Computed values

formula & case & theory & remark & result \\
\hline
transition state for diffusion of H into the Mo/Si-terminated tetragonal MoSi2(110) surface & 1.9 H atoms/nm², between its most stable site up to 2.15 Å deep and that 2.15 to 4.3 Å deep & rev-vdW-DF2 & - & height of H above the clean surface's top atoms -2.16 Å; distance from H to the nearest Si 1.62 Å; distance from H to the nearest Mo 1.71 Å; Bader charge of H -0.71 e \\
H in place of one Ir atom in the top plane of the stepped Ir(211) surface & H sits at the side of the vacancy, whose formation is included & rev-vdW-DF2 & - & height of H above the clean surface's top atoms 0.35 Å; displacement of H from the lattice site 1.73 Å; distance from H to the nearest Ir 1.80 Å; Bader charge of H -0.12 e; largest displacement of a host atom 0.12 Å \\
hydrogen interstitial in the subsurface region of Ti(0001) & 1.9 H atoms/nm², most stable site 2.15 to 4.3 Å deep & rev-vdW-DF2 & magnetic, but relaxed without spin & height of H above the clean surface's top atoms -3.37 Å; distance from H to the nearest Ti 2.07 Å; Bader charge of H -0.70 e \\
one hydrogen atom incorporated substitutionally on the titanium sublattice 1.3 Å beneath the C49-TiSi₂(021) surface terminated by silicon & axes a < c < b, H sits at the side of the vacancy, whose formation is included & rev-vdW-DF2 & the real surface would probably be partly covered by its own adatoms; metastable, as the impurity lies lower away from the site & height of H above the clean surface's top atoms 0.09 Å; displacement of H from the lattice site 2.10 Å; distance from H to the nearest Si 1.72 Å; distance from H to the nearest Ti 1.96 Å; Bader charge of H -0.48 e; largest displacement of a host atom 0.20 Å \\
H_Co in CoSi₂(110) (Co/Si-terminated, site depth 3.8 Å) & H sits at the side of the vacancy, whose formation is included & rev-vdW-DF2 & - & height of H above the clean surface's top atoms -2.78 Å; displacement of H from the lattice site 1.02 Å; distance from H to the nearest Si 1.72 Å; Bader charge of H -0.67 e; largest displacement of a host atom 0.19 Å \\